First-principles data

Within DFT (r2SCAN), Ag4TmZn [R3m, #160] (remark: 4f moments left out) is found to have a magnetic moment per atom of 0.00 Bohr magnetons per atom.
Within r2SCAN+U, F7MoTc [C2, #5] is found to have a mean atomic volume of 13.5 Å3/atom.
Within r2SCAN+rVV10, Hf5Ge3B [P63/mcm] is found to have a mean atomic volume of 17.1 Å3/atom.
Within r2SCAN+U fit to orders, CoF4Rb [P4/mbm, #127] is found to have a spin-wave bandwidth (total-energy mapping method) of 44 meV, a paramagnetic Curie temperature θp by total-energy mapping of magnetic orders of -343 K, a spin-wave velocity (total-energy mapping) of 17.7 km s⁻¹ and a Néel temperature in the mean-field approximation from a fit to the energies of magnetic configurations of 341 K.